Relaxed structures from a DFT study of interstitial Cl at the perfect 60° dislocation in Si (Fd-3m)

They can include metastable forms and reference structures, such as a clean host or a free molecule. Learned potentials proposed many of the starting structures, and made any amorphous part.

The defect in the dipole's cell (ClSi576, charge -1), relaxed in r2SCAN:
577
Lattice="18.2425 -18.9558 -1.0481 21.6862 18.9558 0.6063 0 0 15.3992" pbc="T T T"
Si 23.829 -0.401 -0.205
Si 25.974 0.434 -0.24
Si 17.616 -2.762 -0.067
Si 19.842 -16.196 0.012
Si 22.118 -15.391 0.024
Si 20.047 -6.722 0.049
Si 22.259 -5.925 0.048
Si 15.467 -3.6 0.003
Si 22.101 -3.561 -0.041
Si 24.311 -2.739 -0.02
Si 15.511 -15.437 0.07
Si 15.655 -13.087 0.136
Si 22.284 -13.027 0.072
Si 24.553 -12.266 0.113
Si 17.858 -12.25 0.09
Si 17.896 -9.892 0.107
Si 24.598 -9.875 0.111
Si 20.106 -9.084 0.082
Si 13.496 -6.837 0.145
Si 26.849 -6.661 0.133
Si 15.637 -5.952 0.085
Si 11.285 -3.179 0.141
Si 13.544 -9.155 0.175
Si 26.852 -9.082 0.173
Si 29.103 -5.787 0.216
Si 29.131 -3.338 0.229
Si 11.343 -9.885 0.342
Si 10.877 -0.931 0.327
Si 31.581 -2.642 0.398
Si 9.12 -6.14 0.482
Si 38.812 -0.428 0.523
Si 32.261 -0.33 0.465
Si 34.533 0.393 0.531
Si 6.903 -6.777 0.604
Si 9.129 -3.854 0.588
Si 34.979 2.726 0.734
Si 4.969 -2.736 0.757
Si 30.809 3.841 0.894
Si 33.036 6.763 0.879
Si 5.417 -0.401 0.97
Si 7.693 0.316 1.037
Si 1.146 0.424 0.979
Si 30.819 6.128 0.999
Si 29.061 0.913 1.139
Si 8.396 2.622 1.133
Si 28.595 9.871 1.139
Si 28.65 3.162 1.322
Si 10.834 3.286 1.341
Si 10.84 5.739 1.298
Si 26.44 6.824 1.326
Si 13.096 9.034 1.334
Si 26.394 9.143 1.303
Si 24.288 13.079 1.35
Si 24.46 3.587 1.441
Si 17.673 5.907 1.43
Si 24.297 5.942 1.378
Si 13.093 6.617 1.366
Si 19.883 6.709 1.424
Si 19.832 9.071 1.402
Si 15.348 9.836 1.391
Si 22.039 9.887 1.369
Si 15.409 12.221 1.405
Si 22.084 12.244 1.397
Si 17.672 13.006 1.431
Si 24.436 15.43 1.421
Si 15.614 2.722 1.489
Si 22.309 2.751 1.524
Si 17.822 3.544 1.504
Si 17.887 15.367 1.515
Si 20.14 16.188 1.502
Si 13.962 -0.46 1.668
Si 20.534 -0.412 1.71
Si 27.192 -0.294 1.717
Si 16.1 0.385 1.653
Si 22.712 0.408 1.709
Si 18.778 -15.394 1.949
Si 18.745 -3.569 1.873
Si 25.546 -3.5 1.937
Si 14.363 -2.81 1.922
Si 20.928 -2.759 1.856
Si 16.55 -16.243 1.975
Si 18.946 -13.037 2.004
Si 21.18 -12.231 1.998
Si 21.226 -9.866 2.007
Si 16.799 -9.1 2.037
Si 23.462 -9.077 2.024
Si 16.734 -6.747 2.011
Si 23.42 -6.699 1.984
Si 18.918 -5.929 1.965
Si 25.654 -5.884 2.025
Si 12.351 -3.909 2.045
Si 27.788 -2.607 2.022
Si 14.59 -12.269 2.069
Si 14.616 -9.931 2.096
Si 27.977 -9.929 2.117
Si 12.431 -6.191 2.122
Si 30.241 -6.645 2.157
Si 10.239 -9.164 2.305
Si 32.523 -5.897 2.263
Si 32.663 -3.513 2.324
Si 31.181 0.705 2.274
Si 10.224 -6.862 2.367
Si 34.999 -2.77 2.37
Si 35.528 -0.444 2.449
Si 8.11 -2.946 2.55
Si 37.784 0.38 2.465
Si 5.855 -5.954 2.553
Si 5.92 -3.625 2.651
Si 33.978 3.604 2.673
Si 10.832 -0.899 2.773
Si 31.769 2.932 2.758
Si 34.069 5.936 2.775
Si 2.186 -0.39 2.906
Si 4.465 0.418 2.941
Si 8.554 -0.663 2.958
Si 4.959 2.75 2.997
Si 29.723 6.831 2.973
Si 29.698 9.135 3.035
Si 7.299 3.471 3.061
Si 7.424 5.859 3.095
Si 27.554 6.058 3.231
Si 9.708 6.595 3.2
Si 11.965 9.885 3.233
Si 25.304 9.946 3.222
Si 12.142 2.621 3.321
Si 27.65 3.733 3.348
Si 14.285 5.864 3.311
Si 16.519 6.678 3.348
Si 23.181 6.748 3.293
Si 16.484 9.053 3.323
Si 23.129 9.098 3.285
Si 18.718 9.85 3.332
Si 25.333 12.273 3.26
Si 21.006 13.028 3.339
Si 18.983 2.749 3.448
Si 25.558 2.814 3.383
Si 14.39 3.485 3.383
Si 21.164 3.562 3.426
Si 21.003 5.921 3.353
Si 18.772 12.215 3.352
Si 21.195 15.386 3.413
Si 23.425 16.231 3.384
Si 12.679 0.302 3.498
Si 17.206 -0.425 3.618
Si 19.367 0.402 3.6
Si 26.084 0.502 3.629
Si 23.918 -0.383 3.657
Si 15.474 -3.605 3.846
Si 22.093 -3.554 3.8
Si 17.619 -2.768 3.785
Si 24.304 -2.733 3.813
Si 19.84 -16.193 3.864
Si 15.491 -15.438 3.905
Si 22.113 -15.384 3.874
Si 22.283 -13.022 3.922
Si 17.854 -12.252 3.937
Si 20.104 -9.083 3.929
Si 20.046 -6.72 3.894
Si 15.636 -5.959 3.941
Si 22.258 -5.92 3.892
Si 11.21 -2.999 3.856
Si 15.647 -13.084 3.974
Si 24.551 -12.261 3.96
Si 17.894 -9.892 3.955
Si 24.597 -9.871 3.957
Si 26.85 -9.077 4.018
Si 13.508 -6.876 4.049
Si 26.841 -6.654 3.97
Si 29.089 -5.769 4.036
Si 29.093 -3.317 3.955
Si 13.548 -9.187 4.054
Si 11.341 -9.908 4.198
Si 31.514 -2.644 4.213
Si 32.081 -0.311 4.214
Si 9.131 -6.094 4.32
Si 34.424 0.4 4.332
Si 6.915 -6.749 4.447
Si 9.123 -3.794 4.414
Si 38.813 -0.437 4.377
Si 4.999 -2.737 4.628
Si 34.95 2.724 4.564
Si 33.027 6.738 4.737
Si 1.128 0.429 4.824
Si 30.818 3.785 4.764
Si 5.522 -0.413 4.863
Si 30.811 6.085 4.859
Si 7.865 0.294 4.976
Si 8.429 2.628 4.995
Si 28.6 9.897 4.984
Si 26.427 6.869 5.12
Si 26.392 9.179 5.123
Si 10.85 3.294 5.2
Si 10.846 5.743 5.153
Si 24.284 5.983 5.211
Si 13.095 6.625 5.215
Si 13.09 9.047 5.176
Si 15.341 9.847 5.235
Si 22.044 9.88 5.227
Si 15.391 12.237 5.242
Si 24.297 13.072 5.214
Si 15.606 2.72 5.34
Si 28.724 2.999 5.301
Si 24.418 3.641 5.264
Si 17.673 5.901 5.285
Si 19.884 6.704 5.28
Si 19.834 9.067 5.257
Si 22.089 12.24 5.254
Si 17.658 13.007 5.275
Si 17.831 15.369 5.336
Si 24.46 15.427 5.292
Si 20.104 16.185 5.337
Si 22.288 2.766 5.361
Si 17.822 3.535 5.359
Si 13.833 -0.505 5.494
Si 20.523 -0.41 5.532
Si 16 0.373 5.491
Si 22.678 0.42 5.508
Si 27.243 -0.29 5.613
Si 18.74 -3.574 5.723
Si 20.915 -2.756 5.695
Si 16.53 -16.24 5.817
Si 18.766 -15.398 5.797
Si 21.175 -12.235 5.849
Si 23.411 -6.704 5.832
Si 18.925 -5.931 5.816
Si 12.282 -3.74 5.81
Si 25.513 -3.51 5.764
Si 14.369 -2.813 5.761
Si 27.75 -2.628 5.761
Si 18.939 -13.04 5.854
Si 14.607 -12.284 5.925
Si 21.221 -9.869 5.856
Si 16.804 -9.099 5.888
Si 23.457 -9.082 5.872
Si 16.742 -6.745 5.862
Si 12.384 -6.065 5.939
Si 25.643 -5.891 5.867
Si 14.633 -9.957 5.956
Si 27.975 -9.921 5.962
Si 30.229 -6.624 5.989
Si 10.244 -9.145 6.146
Si 32.512 -5.881 6.105
Si 10.217 -6.841 6.207
Si 32.634 -3.494 6.154
Si 34.977 -2.762 6.21
Si 31.377 0.647 6.223
Si 35.472 -0.431 6.259
Si 37.754 0.383 6.295
Si 5.873 -5.95 6.41
Si 8.174 -2.947 6.425
Si 29.094 0.895 6.365
Si 5.968 -3.618 6.517
Si 34.019 3.609 6.535
Si 31.827 2.931 6.629
Si 34.085 5.938 6.63
Si 2.163 -0.387 6.733
Si 4.424 0.43 6.75
Si 4.958 2.756 6.838
Si 29.719 6.852 6.814
Si 8.756 -0.721 6.917
Si 7.298 3.486 6.902
Si 7.422 5.87 6.939
Si 29.704 9.153 6.876
Si 27.509 6.191 7.048
Si 9.707 6.604 7.048
Si 27.58 3.912 7.109
Si 23.139 9.091 7.145
Si 11.96 9.898 7.076
Si 25.323 9.919 7.085
Si 25.352 12.256 7.118
Si 12.145 2.591 7.18
Si 25.521 2.898 7.182
Si 14.387 3.477 7.236
Si 14.28 5.861 7.161
Si 21.013 5.918 7.208
Si 16.513 6.678 7.197
Si 23.196 6.739 7.161
Si 16.478 9.056 7.166
Si 18.712 9.851 7.18
Si 18.763 12.217 7.195
Si 20.996 13.027 7.186
Si 21.166 15.386 7.249
Si 23.396 16.235 7.22
Si 25.861 0.578 7.329
Si 18.991 2.747 7.303
Si 21.174 3.56 7.286
Si 17.21 -0.421 7.439
Si 12.742 0.275 7.424
Si 19.385 0.4 7.44
Si 23.779 -0.378 7.47
Si 22.064 -3.557 7.64
Si 17.618 -2.762 7.634
Si 24.257 -2.721 7.628
Si 19.839 -16.197 7.711
Si 22.116 -15.391 7.723
Si 20.046 -6.721 7.749
Si 22.258 -5.921 7.744
Si 15.469 -3.6 7.705
Si 29.07 -3.325 7.687
Si 15.503 -15.44 7.77
Si 15.651 -13.089 7.836
Si 22.283 -13.027 7.772
Si 17.855 -12.251 7.789
Si 24.552 -12.266 7.812
Si 17.895 -9.892 7.806
Si 24.595 -9.874 7.808
Si 20.105 -9.083 7.781
Si 13.496 -6.837 7.845
Si 26.832 -6.658 7.813
Si 15.638 -5.953 7.786
Si 11.288 -3.179 7.843
Si 13.544 -9.156 7.875
Si 26.847 -9.081 7.868
Si 29.072 -5.771 7.88
Si 11.344 -9.886 8.042
Si 10.88 -0.931 8.029
Si 31.523 -2.631 8.075
Si 9.122 -6.14 8.183
Si 38.801 -0.43 8.218
Si 32.229 -0.328 8.155
Si 34.512 0.389 8.227
Si 6.905 -6.778 8.305
Si 9.132 -3.854 8.29
Si 34.969 2.722 8.431
Si 4.97 -2.736 8.457
Si 30.81 3.835 8.591
Si 33.037 6.762 8.579
Si 5.42 -0.401 8.67
Si 7.695 0.317 8.737
Si 1.139 0.423 8.676
Si 30.821 6.123 8.699
Si 29.037 0.93 8.803
Si 8.397 2.623 8.834
Si 28.597 9.871 8.84
Si 28.645 3.176 9.013
Si 10.835 3.288 9.041
Si 10.84 5.742 8.997
Si 26.441 6.825 9.029
Si 13.087 9.052 9.018
Si 26.396 9.143 9.006
Si 27.433 -2.402 9.11
Si 17.675 5.907 9.132
Si 24.296 5.949 9.088
Si 13.09 6.628 9.061
Si 19.885 6.708 9.128
Si 19.833 9.07 9.103
Si 15.34 9.851 9.08
Si 22.041 9.882 9.076
Si 15.391 12.242 9.08
Si 22.084 12.241 9.099
Si 17.656 13.013 9.121
Si 24.289 13.077 9.05
Si 24.438 15.429 9.121
Si 27.017 -0.091 9.238
Si 15.617 2.721 9.192
Si 22.304 2.759 9.226
Si 17.825 3.543 9.208
Si 24.453 3.598 9.155
Si 17.822 15.378 9.179
Si 20.1 16.191 9.185
Si 13.966 -0.46 9.371
Si 20.528 -0.41 9.413
Si 16.105 0.385 9.357
Si 22.701 0.417 9.409
Si 18.776 -15.394 9.648
Si 18.748 -3.569 9.577
Si 25.419 -3.512 9.61
Si 14.366 -2.811 9.624
Si 20.932 -2.756 9.562
Si 16.547 -16.244 9.673
Si 18.945 -13.036 9.703
Si 21.18 -12.23 9.698
Si 21.226 -9.865 9.706
Si 16.798 -9.102 9.737
Si 23.462 -9.076 9.723
Si 16.735 -6.748 9.711
Si 23.42 -6.697 9.686
Si 18.919 -5.928 9.666
Si 25.661 -5.889 9.721
Si 12.354 -3.909 9.747
Si 14.587 -12.273 9.769
Si 14.615 -9.934 9.796
Si 27.976 -9.922 9.812
Si 30.246 -6.625 9.828
Si 12.431 -6.192 9.823
Si 10.238 -9.166 10.006
Si 32.528 -5.897 9.958
Si 32.637 -3.518 10.019
Si 31.158 0.684 9.983
Si 10.224 -6.864 10.067
Si 34.98 -2.768 10.067
Si 35.517 -0.444 10.145
Si 8.11 -2.946 10.249
Si 37.777 0.379 10.161
Si 5.855 -5.954 10.253
Si 5.92 -3.626 10.35
Si 33.969 3.593 10.374
Si 10.834 -0.899 10.475
Si 31.757 2.914 10.463
Si 34.065 5.928 10.475
Si 2.183 -0.39 10.601
Si 4.464 0.419 10.639
Cl 28.957 -2.014 10.698
Si 8.555 -0.663 10.658
Si 4.959 2.751 10.695
Si 29.724 6.825 10.674
Si 29.698 9.13 10.735
Si 7.299 3.472 10.76
Si 7.424 5.861 10.793
Si 27.555 6.05 10.934
Si 9.709 6.599 10.898
Si 11.961 9.897 10.922
Si 25.305 9.944 10.924
Si 12.143 2.622 11.02
Si 14.283 5.87 11.006
Si 16.517 6.684 11.044
Si 23.188 6.736 11.012
Si 16.479 9.061 11.013
Si 23.132 9.09 10.993
Si 18.715 9.854 11.028
Si 18.766 12.22 11.041
Si 25.333 12.271 10.96
Si 21 13.031 11.034
Si 25.569 2.795 11.09
Si 14.39 3.488 11.081
Si 21.171 3.56 11.136
Si 27.657 3.722 11.053
Si 21.006 5.918 11.058
Si 21.176 15.389 11.095
Si 23.412 16.232 11.074
Si 12.68 0.302 11.198
Si 18.989 2.747 11.154
Si 17.214 -0.425 11.324
Si 19.377 0.401 11.312
Si 26.083 0.47 11.337
Si 23.909 -0.377 11.362
Si 15.48 -3.605 11.549
Si 22.101 -3.555 11.514
Si 17.626 -2.768 11.492
Si 19.842 -16.192 11.561
Si 15.494 -15.436 11.605
Si 22.114 -15.382 11.572
Si 22.285 -13.02 11.621
Si 17.856 -12.251 11.636
Si 20.106 -9.082 11.63
Si 20.049 -6.719 11.595
Si 15.637 -5.959 11.641
Si 22.263 -5.92 11.597
Si 11.209 -3 11.556
Si 24.311 -2.72 11.552
Si 15.648 -13.083 11.674
Si 24.553 -12.259 11.659
Si 17.895 -9.891 11.655
Si 24.6 -9.868 11.658
Si 26.855 -9.076 11.719
Si 13.509 -6.877 11.749
Si 26.843 -6.648 11.683
Si 13.547 -9.188 11.754
Si 29.133 -5.855 11.772
Si 11.34 -9.911 11.897
Si 32.103 -0.312 11.941
Si 9.129 -6.095 12.02
Si 34.439 0.402 12.041
Si 6.913 -6.751 12.146
Si 9.122 -3.795 12.113
Si 31.745 -2.69 12.074
Si 38.815 -0.435 12.072
Si 29.454 -3.517 12.244
Si 4.994 -2.737 12.323
Si 34.953 2.726 12.267
Si 33.026 6.734 12.437
Si 1.128 0.431 12.519
Si 30.817 3.776 12.47
Si 5.52 -0.413 12.56
Si 30.81 6.077 12.56
Si 7.864 0.295 12.674
Si 8.428 2.629 12.693
Si 28.599 9.894 12.683
Si 26.429 6.861 12.823
Si 26.392 9.173 12.824
Si 10.849 3.296 12.898
Si 10.846 5.745 12.851
Si 24.3 5.945 12.926
Si 13.093 6.63 12.91
Si 13.09 9.053 12.87
Si 15.343 9.847 12.932
Si 22.042 9.883 12.926
Si 15.399 12.234 12.94
Si 22.085 12.243 12.95
Si 24.294 13.074 12.911
Si 15.606 2.721 13.038
Si 28.727 2.98 13.009
Si 24.453 3.587 13.003
Si 17.671 5.903 12.982
Si 19.883 6.705 12.98
Si 19.832 9.069 12.953
Si 17.663 13.006 12.972
Si 17.84 15.367 13.028
Si 24.452 15.429 12.984
Si 20.107 16.187 13.029
Si 22.303 2.758 13.071
Si 17.821 3.537 13.058
Si 13.833 -0.505 13.193
Si 20.544 -0.413 13.246
Si 16 0.374 13.191
Si 22.706 0.414 13.237
Si 27.29 -0.347 13.347
Si 18.752 -3.573 13.429
Si 20.934 -2.759 13.415
Si 16.537 -16.237 13.516
Si 18.771 -15.396 13.496
Si 21.177 -12.235 13.549
Si 23.415 -6.708 13.537
Si 18.927 -5.93 13.517
Si 12.281 -3.741 13.509
Si 25.547 -3.528 13.504
Si 14.367 -2.814 13.46
Si 18.942 -13.039 13.553
Si 14.609 -12.283 13.625
Si 21.223 -9.869 13.557
Si 16.805 -9.098 13.587
Si 23.46 -9.085 13.574
Si 16.744 -6.744 13.561
Si 12.382 -6.067 13.638
Si 25.651 -5.904 13.587
Si 14.634 -9.956 13.656
Si 27.979 -9.923 13.667
Si 30.268 -6.663 13.739
Si 27.797 -2.675 13.707
Si 10.241 -9.148 13.845
Si 32.553 -5.905 13.828
Si 10.215 -6.844 13.906
Si 31.397 0.648 13.945
Si 32.805 -3.531 13.966
Si 35.082 -2.767 13.951
Si 35.499 -0.426 13.967
Si 37.771 0.387 13.996
Si 5.871 -5.95 14.108
Si 8.169 -2.947 14.122
Si 29.113 0.88 14.09
Si 5.963 -3.618 14.213
Si 34.024 3.612 14.239
Si 31.833 2.935 14.337
Si 34.087 5.941 14.331
Si 2.163 -0.386 14.43
Si 4.424 0.431 14.448
Si 4.959 2.756 14.537
Si 29.715 6.847 14.512
Si 8.753 -0.721 14.615
Si 7.298 3.487 14.6
Si 7.423 5.87 14.639
Si 29.7 9.149 14.575
Si 27.507 6.175 14.749
Si 9.709 6.603 14.747
Si 27.583 3.891 14.817
Si 23.138 9.089 14.84
Si 11.974 9.87 14.793
Si 25.322 9.919 14.782
Si 25.35 12.257 14.815
Si 12.143 2.591 14.878
Si 25.571 2.791 14.924
Si 14.384 3.478 14.932
Si 14.278 5.862 14.858
Si 21.014 5.916 14.906
Si 16.512 6.678 14.894
Si 23.199 6.734 14.855
Si 16.478 9.055 14.865
Si 18.712 9.851 14.878
Si 18.765 12.216 14.895
Si 20.996 13.03 14.883
Si 21.17 15.387 14.944
Si 23.398 16.237 14.916
Si 18.993 2.747 15.002
Si 21.177 3.557 14.986
Si 17.212 -0.42 15.138
Si 12.739 0.275 15.121
Si 19.388 0.4 15.141
